Simulation summary

Formula, Space group, System, Theory, Remark, Result
monoclinic HgZn4S3Te2(010), Cm, t_film = 8.1 Å, optPBE-vdW, -, conduction band minimum below the vacuum level 4.09 eV
orthorhombic Zr2AuC(100), Cmcm, t_film = 4.9 Å, HISS, doubtful: it includes the strain energy of another functional's geometry, surface energy γ 2.44 J/m^2
NiCu2Si, I-4m2, "(100) surface, 3.6 Å film", r²SCAN, -, calculated E_g 0.00 eV
rhombohedral ordered Cd0.8Zn0.2O(11-20), R3m, t_film = 7.0 Å, HISS, doubtful: it includes the strain energy of another functional's geometry, surface energy γ 0.80 J/m^2
hexagonal Hf3Au2CuAl3(10-10), P-62m, t_film = 11.6 Å, HSE, -, calculated E_g 0.00 eV
monoclinic Pb2Ti4O9F2, C2/m, "neutral lead monovacancy, relative to the pure elements, supercell of 34 atoms", HSE, doubtful: it includes the strain energy of another functional's geometry, formation energy E_f 4.97 eV
tetragonal CdZn4Se4Te(100), I-4m2, t_film = 8.2 Å, GGA-PBEsol, -, conduction band minimum below the vacuum level 3.94 eV
Zr2RuGa3, P63/mmc, "(10-10) surface, 4.5 Å film", GGA-PBEsol, -, mean density of states in a window of roughly ±0.2 eV centred on E_F 1.009 states/eV per atom